amorphous indium gallium zinc oxide with an atomic ratio of In:Ga:Zn = 3:1:1, O atom (bonded to 4 In at 2.18 to 2.29 Å), pristine, quenched model 1 by r²SCAN (remark: such values missed their lab check; a learned potential made the glass; the sign means little, as η is near 1) => C_Q(¹⁷O) -2.41 MHz, asymmetry parameter of the nuclear quadrupole interaction 0.98
low-density a-InGaZnO4 (ρ = 5.53 g/cm³), O atom (bonded to 3 In and 1 Zn at 2.01 to 2.42 Å), pristine, quenched model 8 by HSE06 on r2SCAN geometries (remark: such values missed their lab check; a learned potential made the glass) => C_Q(¹⁷O) -2.29 MHz
non-crystalline In-Zn oxide of metal composition In:Zn = 1:2, O atom (bonded to 3 In and 2 Zn; to 2 In and 2 Zn without the defect; 3.06 Å from the defect) at an O vacancy (charge 0; the missing O was bonded to 2 In and 3 Zn; nearest metals Zn at 2.0 Å, In at 2.0 Å, Zn at 2.1 Å, In at 2.2 Å and Zn at 2.5 Å) by LAK on r2SCAN geometries (remark: such values missed their lab check; a learned potential made the glass; it may ionize in a larger cell) => C_Q(¹⁷O) 2.09 MHz
amorphous indium gallium zinc oxide with an atomic ratio of In:Ga:Zn = 1:3:2, O atom (bonded to 1 In and 2 Ga; 2.96 Å from the defect) at an O vacancy (charge 0; the missing O was bonded to 2 In and 1 Ga; nearest metals In at 1.6 Å, Ga at 1.9 Å, In at 2.0 Å, Ga at 3.2 Å and Ga at 3.2 Å) by HSE06 on r2SCAN geometries (remark: such values missed their lab check; a learned potential made the glass) => C_Q(¹⁷O) 6.00 MHz
Ga2O3 in the amorphous state, O atom (bonded to 3 Ga; 2.56 Å from the defect) at an O vacancy holding one H (charge +1; as H on metal; the missing O was bonded to 3 Ga; nearest metals Ga at 1.7 Å, Ga at 2.5 Å, Ga at 2.6 Å, Ga at 3.6 Å and Ga at 3.6 Å) by r²SCAN (remark: such values missed their lab check; a learned potential made the glass; includes a lasting rearrangement of the glass) => C_Q(¹⁷O) 5.79 MHz, asymmetry parameter of the nuclear quadrupole interaction 0.09
non-crystalline In-Ga oxide of metal composition In:Ga = 1:2, O atom (bonded to 1 In and 2 Ga at 1.81 to 2.18 Å), pristine, quenched model 2 by LAK on r2SCAN geometries (remark: such values missed their lab check; a learned potential made the glass) => C_Q(¹⁷O) 5.47 MHz
non-crystalline Ga-Zn oxide of metal composition Ga:Zn = 2:1, O atom (bonded to 3 Ga; 2.84 Å from the defect) at an O vacancy holding one H (charge -1; as H on metal; the missing O was bonded to 2 Ga and 1 Zn; nearest metals Ga at 1.3 Å, Ga at 2.0 Å, Zn at 2.1 Å, Ga at 3.1 Å and Ga at 3.3 Å) by r²SCAN (remark: such values missed their lab check; a learned potential made the glass; metals trap two of the electrons, and in HSE06 such forms are almost never as stable as charge +1) => C_Q(¹⁷O) 6.09 MHz, asymmetry parameter of the nuclear quadrupole interaction 0.40
amorphous In-Zn oxide (In:Zn = 1:3), O atom (bonded to 1 In and 3 Zn; 3.00 Å from the defect) at interstitial H (charge +1; as a hydroxyl; nearest metals Zn at 2.3 Å, Zn at 2.4 Å, Zn at 2.4 Å, Zn at 2.6 Å and Zn at 2.6 Å) by HSE06 on r2SCAN geometries (remark: such values missed their lab check; a learned potential made the glass) => C_Q(¹⁷O) 1.41 MHz
amorphous In-Ga-Zn oxide (In:Ga:Zn = 2:1:1), O atom (bonded to 1 In and 3 Zn; 3.09 Å from the defect) at an O vacancy holding one H (charge +1; as H on metal; the missing O was bonded to 3 In and 1 Zn; nearest metals Zn at 1.9 Å, In at 2.2 Å, In at 2.4 Å, In at 2.6 Å and In at 3.5 Å) by r²SCAN (remark: such values missed their lab check; a learned potential made the glass) => C_Q(¹⁷O) -3.20 MHz, asymmetry parameter of the nuclear quadrupole interaction 0.45
amorphous indium gallium zinc oxide with an atomic ratio of In:Ga:Zn = 2:1:3, O atom (bonded to 2 In and 2 Zn; 3.32 Å from the defect) at interstitial H (charge +1; as a hydroxyl; nearest metals In at 2.3 Å, Zn at 2.5 Å, In at 2.6 Å, Zn at 3.0 Å and In at 3.1 Å) by r²SCAN (remark: such values missed their lab check; a learned potential made the glass) => C_Q(¹⁷O) -1.92 MHz, asymmetry parameter of the nuclear quadrupole interaction 0.77
amorphous indium gallium zinc oxide with an atomic ratio of In:Ga:Zn = 1:1:4, O atom (bonded to 1 In, 1 Ga and 2 Zn; 3.09 Å from the defect) at an O vacancy (charge 0; the missing O was bonded to 1 In and 3 Zn; nearest metals Zn at 1.5 Å, Zn at 1.7 Å, In at 1.9 Å, Zn at 2.5 Å and Zn at 3.6 Å) by HSE06 on r2SCAN geometries (remark: such values missed their lab check; a learned potential made the glass) => C_Q(¹⁷O) 2.78 MHz
amorphous indium gallium zinc oxide with an atomic ratio of In:Ga:Zn = 1:1:2, O atom (bonded to 1 In, 1 Ga and 1 Zn; to 1 In, 1 Ga and 2 Zn without the defect; 2.82 Å from the defect) at an O vacancy (charge +2; the missing O was bonded to 2 In and 2 Zn; nearest metals Zn at 1.7 Å, In at 2.6 Å, Ga at 3.0 Å, Zn at 3.1 Å and Zn at 3.2 Å) by HSE06 on r2SCAN geometries (remark: such values missed their lab check; a learned potential made the glass; includes a lasting rearrangement of the glass) => C_Q(¹⁷O) 3.46 MHz